Calculated properties

Crystal & Symmetry & System & Theory & Remark & Atomic volume [A^3/atom] \\
\hline
O$_3$Sn$_2$ & R-3 & +1.2% biaxial strain parallel to (0001) & rVV10 & - & 17.4 \\
MnRuTi$_2$ & Fm-3m & - & DFT-r2SCAN & doubtful & 14.0 \\
CdCu$_2$GeSe$_3$Te & Cm & under uniaxial strain of -1% in the [010] direction & DFT (LDA) & - & 23.4 \\
Al$_7$Cu & Pmmm & - & DFT-PBEsol & - & 15.4 \\